With r²SCAN+rVV10, we obtain for an F atom (bonded to Si of the surface; F-surface Si 1.63 Å) of reacted F2 (split into 2 × F (on Si)) on Si0.5Ge0.5(100)-(2×1), with one Cl on each dimer atom (coverage 0.82 per nm²) (remark: one random arrangement of the alloy; other products may be lower) a height above the adsorbate-free surface's top heavy atom of -2.6 Å.

With r²SCAN-D4//ωB97X-D3(BJ), we obtain for the gas-phase formation of WO2BrCl and HCl from WO2Cl2 and HBr by protonolysis (remark: the same calculation in ωB97M-V missed its lab check on transition metals' reaction enthalpies) a reaction enthalpy at 298 K of -1.2 kJ/mol.

With LAK on r²SCAN geometries, we obtain for an O atom (bonded to 1 In and 2 Zn; 3.84 Å from the defect) at an O vacancy (charge +2; the missing O was bonded to 2 In and 1 Zn; nearest metals Zn at 2.1 Å, In at 2.4 Å, In at 2.8 Å, Zn at 3.1 Å and Zn at 3.1 Å) in amorphous In-Ga-Zn oxide (In:Ga:Zn = 2:1:3) (remark: such values missed their lab check; a learned potential made the glass; includes a lasting rearrangement of the glass) a quadrupole coupling C_Q of ¹⁷O of 3.83 MHz.

Calculations on adjacent substitutional hafnium (on the molybdenum site) and oxygen (on the sulfur site) in free-standing monolayer 2H-MoS2 with rev-vdW-DF2 (remark: such values missed their lab check) yield a transition level above valence band (0/-1) of 0.77 eV, a transition level below conduction band (0/-1) of 0.96 eV, a transition level relative to the vacuum level (0/-1) of -5.39 eV, a transition level above valence band (-1/-2) of 1.74 eV, a transition level below conduction band (-1/-2) of -0.01 eV and a transition level relative to the vacuum level (-1/-2) of -4.42 eV.

With HSE, we obtain for the lithium-hydrogen pair (Li_Al–H_i) in wurtzite AlN (charge +1, spin 1, about Cs symmetry, nucleus: N with 3 Al at 1.90 to 1.94 Å and 1 Li at 2.03 Å, with the most spin, mean of 2 alike) (remark: the ground state is unsure) a principal ¹⁴N hyperfine value (smallest in size) of -8.01 MHz, a principal ¹⁴N hyperfine value (middle in size) of -8.19 MHz, a principal ¹⁴N hyperfine value (largest in size) of 44.7 MHz and a core-polarization part of the isotropic ¹⁴N hyperfine coupling of -17.4 MHz.

Calculations on the etch step (*O)SiF3 + HF(g) + MeOH(g) → *OH + CH3OH(g) + SiF4(g) (HF breaking the last Si-O back bond, with MeOH as the proton's relay; once the site has reacted with 2 HF) on α-cristobalite SiO2(101) slab terminated by 4.9 single Si–OH groups per nm² of surface (1.63 nm² supercell) with rev-vdW-DF2//r²SCAN+rVV10 (remark: r2SCAN+rVV10 missed its lab check on barriers; the saddle may be that of another motion) yield an activation barrier (from the adsorbed state) of 0.62 eV, a transition-state energy (relative to the separated reactants) of -0.63 eV, a reverse barrier (from the adsorbed products) of 0.56 eV and an overall barrier (largest rise from any state to a later one, desorption included) of 1.14 eV.

With r²SCAN+rVV10, we obtain for an N atom (in C2H6N; bonded to 2 C, and to Si of the surface) of reacted Sn(NMe2)4 (split into C6H18FN3Sn (with F from the slab, with no bond to the surface) and C2H6N (on Si)) on Si(100)-(2×1), with one F on each dimer atom (coverage 0.85 per nm²) (remark: other products may be lower) a shortest bond length N-C of 1.45 Å, a longest bond length N-C of 1.46 Å, a bond length N-Si (to the surface) of 1.72 Å and a height above the adsorbate-free surface's top heavy atom of 0.2 Å.

Calculations on an O atom (bonded to 2 In and 1 Ga; 3.17 Å from the defect) at an O vacancy with one H 2.6 Å away (charge -1; as H on metal; the missing O was bonded to 2 In and 1 Ga; the metals nearest to the vacant site are In at 1.4 Å, In at 1.9 Å, Ga at 2.2 Å, In at 3.4 Å and In at 3.4 Å) in amorphous oxide of In and Ga in the atomic ratio 2:1 with r²SCAN (remark: such values missed their lab check; a learned potential made the glass; metals trap two of the electrons, and in HSE06 such forms are almost never as stable as charge +1) yield a quadrupole coupling C_Q of ¹⁷O of 4.54 MHz and a field-gradient asymmetry η of 0.48.